DFT results

At the PW6B95-D3(BJ)//ωB97X-D3(BJ) level, the reactant complex of the gas-phase abstraction MoH2Cp2 + Cl → MoHCp2 + HCl (doublet) (remark: not checked against measurements) shows an enthalpy relative to the separated reactants at 298 K of -158.6 kJ/mol.
According to ωB97M-V//ωB97X-D3(BJ), the reactant complex of the gas-phase reaction WCl5 + cyclo[NHSiH2NHSiH2] → W(NHSiH2NHSiH2Cl)Cl4 (doublet; second reactant: a molecular model of a silazane ring of two Si; surface modeled: silicon nitride) (remark: not checked against measurements; a structure keeps a stray imaginary mode; strong spin-orbit coupling is left out) has an enthalpy relative to the separated reactants at 298 K of -106.1 kJ/mol.
At the PBE0-D3(BJ)//ωB97X-D3(BJ) level, the reactant complex of the gas-phase insertion Si2H6 + SiH2 → Si3H8 (singlet) (remark: not checked against measurements) shows an enthalpy relative to the separated reactants at 298 K of -78.3 kJ/mol.
According to ωB97M-V//ωB97X-D3(BJ), the pre-reaction complex of the gas-phase ligand exchange SiHCl3 + AlCl3 → SiCl4 + AlHCl2 (spin singlet) (remark: not checked against measurements) has an enthalpy relative to the separated reactants at 298 K of -36.6 kJ/mol.